When HfWCr2N4 [P3m1] is calculated with DFT-PBEsol (remark: doubtful), the electronic density of states near the Fermi level (within about 0.4 eV) is 0.529 states/eV per atom.